DFT results

We ran r²SCAN+rVV10 on Zr2Co12P7 in P-6, #174 and found that its DOS within ~0.4 eV of E_F is 0.417 states/eV per atom, its spin polarisation of the electronic states near the Fermi level is 15.58 % and its maximum spin magnetic moment on a single atom is 1.275 Bohr magnetons.